Computed values

ωB97M-V/SMD//B3LYP-D4 with 12 explicit outer waters and a learned potential's vibrations predicts that the aqueous conversion of [Ge(C3H2O4)2(H2O)2] (octahedral, singlet, ligand bound by 4 carboxyl O) to [Ge(C3H2O4)(C3H3O4)(OH)(H2O)2] (octahedral, singlet, ligand bound by 3 carboxyl O, protonated at carboxyl O) (balanced by liquid water; ligand, in any protonation state: malonate) (remark: not checked against measurements; unsure by about 10 kJ/mol) has a ΔG⦵ at 25 °C of 25.0 kJ mol⁻¹.

PBE0-D3(BJ)/SMD//B3LYP-D4 with no outer waters gives the aqueous conversion of [VOCl(OH)2(H2O)]⁻ (trigonal bipyramidal, doublet) to [VOCl(OH)2]⁻ (tetrahedral, doublet) (balanced with H2O(l)) (remark: not checked against measurements) a ΔG⦵ at 25 °C of 11.0 kJ mol⁻¹.

LC-ωPBE-D3(BJ)/SMD//B3LYP-D4 with no outer waters predicts that the aqueous conversion of [CeF2(H2O)6]²⁺ (dodecahedral, singlet) to [CeF2(H2O)7]²⁺ (tricapped trigonal prismatic, singlet) (balanced with H2O(l)) (remark: not checked against measurements) has a ΔG⦵ at 25 °C of 28.4 kJ mol⁻¹.

ωB97M-V/SMD//B3LYP-D4 with 12 explicit outer waters and a learned potential's vibrations predicts that the aqueous conversion of [Mg(C3H2O4)(H2O)4] (octahedral, singlet, ligand bound by 2 carboxyl O) to [Mg(C3H2O4)(H2O)5] (octahedral, singlet, ligand bound by 1 carboxyl O) (balanced by liquid water; ligand, in any protonation state: malonate) (remark: not checked against measurements; unsure by about 10 kJ/mol) has a ΔG⦵ at 25 °C of 13.0 kJ mol⁻¹.

PBE0-D3(BJ)/SMD//B3LYP-D4 with no outer waters gives the aqueous conversion of [Co(C5H7O2)(H2O)4]⁺ (octahedral, quartet, ligand bound by 2 carbonyl O) to [Co(C5H7O2)(H2O)3]⁺ (trigonal bipyramidal, quartet, ligand bound by 2 carbonyl O) (balanced by liquid water; ligand, in any protonation state: acetylacetonate) (remark: not checked against measurements) a ΔG⦵ at 25 °C of 6.9 kJ mol⁻¹.

LC-ωPBE-D3(BJ)/SMD//B3LYP-D4 with no outer waters gives the aqueous conversion of [Ca(C2O4)(H2O)6] (dodecahedral, singlet, ligand bound by 2 carboxyl O) to [Ca(C2O4)(H2O)5] (pentagonal bipyramidal, singlet, ligand bound by 2 carboxyl O) (balanced by liquid water; ligand, in any protonation state: oxalate) (remark: not checked against measurements) a ΔG⦵ at 25 °C of -13.7 kJ mol⁻¹.

LC-ωPBE-D3(BJ)/SMD//B3LYP-D4 with no outer waters predicts that the aqueous conversion of [Cu(CO3)(H2O)4] (distorted octahedral, doublet, ligand bound by 2 O) to [Cu(CO3)(H2O)3] (square pyramidal, doublet, ligand bound by 2 O) (balanced by liquid water; ligand, in any protonation state: carbonate) (remark: not checked against measurements) has a ΔG⦵ at 25 °C of -12.0 kJ mol⁻¹.

PBE0-D3(BJ)/SMD//B3LYP-D4 with no outer waters gives the aqueous conversion of [TiO(C7H3NO4)(H2O)3] (pentagonal bipyramidal, singlet, ligand bound by 2 carboxyl O and 1 ring N) to [Ti(C7H3NO4)(OH)2] (trigonal bipyramidal, singlet, ligand bound by 2 carboxyl O and 1 ring N) (balanced by liquid water; ligand, in any protonation state: dipicolinate) (remark: not checked against measurements) a ΔG⦵ at 25 °C of -8.9 kJ mol⁻¹.

r2SCAN-D4/SMD//B3LYP-D4 with no outer waters predicts that the aqueous conversion of [Ti(C2O4)(OH)2(H2O)2] (distorted octahedral, singlet, ligand bound by 2 carboxyl O) to [Ti(C2O4)(OH)2(H2O)] (trigonal bipyramidal, singlet, ligand bound by 2 carboxyl O) (balanced by liquid water; ligand, in any protonation state: oxalate) (remark: not checked against measurements) has a ΔG⦵ at 25 °C of 17.9 kJ mol⁻¹.

r2SCAN-D4/SMD//B3LYP-D4 with no outer waters predicts that the aqueous conversion of [Fe(C6H4NO2)(H2O)4]²⁺ (octahedral, sextet, ligand bound by 1 carboxyl O and 1 ring N) to [Fe(C6H5NO2)(OH)(H2O)3]²⁺ (octahedral, sextet, ligand bound by 2 carboxyl O, protonated at ring N) (balanced by liquid water; ligand, in any protonation state: picolinate) (remark: not checked against measurements) has a ΔG⦵ at 25 °C of 13.4 kJ mol⁻¹.

ωB97M-V/SMD//B3LYP-D4 with 12 explicit outer waters and a learned potential's vibrations predicts that the aqueous conversion of [Sr(C2O4)(H2O)6] (dodecahedral, singlet, ligand bound by 2 carboxyl O) to [Sr(C2O4)(H2O)7] (square antiprismatic, singlet, ligand bound by 1 carboxyl O) (balanced by liquid water; ligand, in any protonation state: oxalate) (remark: not checked against measurements; unsure by about 10 kJ/mol) has a ΔG⦵ at 25 °C of 6.0 kJ mol⁻¹.

ωB97M-V/SMD//B3LYP-D4 with no outer waters gives the aqueous conversion of [Mn(OH)3(H2O)3] (octahedral, quintet) to [Mn(OH)3(H2O)] (square planar, quintet) (balanced with H2O(l)) (remark: not checked against measurements) a ΔG⦵ at 25 °C of 17.5 kJ mol⁻¹.

LC-ωPBE-D3(BJ)/SMD//B3LYP-D4 with no outer waters gives the aqueous conversion of [Ge(OH)(H2O)3]⁺ (seesaw, singlet) to [Ge(OH)(H2O)2]⁺ (trigonal pyramidal, singlet) (balanced by liquid water) (remark: not checked against measurements) a ΔG⦵ at 25 °C of -12.3 kJ mol⁻¹.

LC-ωPBE-D3(BJ)/SMD//B3LYP-D4 with no outer waters gives the aqueous conversion of [SiF3(OH)(H2O)] (trigonal bipyramidal, singlet) to [SiF3(OH)] (tetrahedral, singlet) (balanced by liquid water) (remark: not checked against measurements) a ΔG⦵ at 25 °C of -13.1 kJ mol⁻¹.

ωB97M-V/SMD//B3LYP-D4 with no outer waters predicts that the aqueous conversion of [WO2F(OH)2(H2O)]⁻ (distorted octahedral, singlet) to [WO2F(OH)2]⁻ (square pyramidal, singlet) (balanced with H2O(l)) (remark: not checked against measurements) has a ΔG⦵ at 25 °C of -3.4 kJ mol⁻¹.

ωB97M-V/SMD//B3LYP-D4 with no outer waters predicts that the aqueous conversion of [MoO2(PO4)(OH)(H2O)]²⁻ (distorted octahedral, singlet, ligand bound by 2 phosphoryl O) to [MoO3(HPO4)(H2O)]²⁻ (octahedral, singlet, ligand bound by 2 phosphoryl O, protonated at phosphoryl O) (balanced by liquid water; ligand, in any protonation state: phosphate) (remark: not checked against measurements) has a ΔG⦵ at 25 °C of 3.4 kJ mol⁻¹.